gallium arsenide (GaAs), W at the Ga position (W_Ga), charge 0, spin 1/2, about D2d symmetry, nucleus: As with 4 Ga at 2.45 to 2.46 Å, 6.17 Å from the atom with the most spin, mean of 4 alike; HSE06 hybrid DFT (remark: the ground state is unsure; the isotropic part lacks core polarization; in a test radical the isotropic part was over 25% off the all-electron value); ⁷⁵As isotropic hyperfine coupling constant a_iso 8.44 MHz; ⁷⁵As anisotropic HFCC (A∥ − A_iso)/2 1.28 MHz